With r²SCAN, we obtain for CuGa2AsS2 (I-4m2) a volume per atom of 20 Å³ per atom.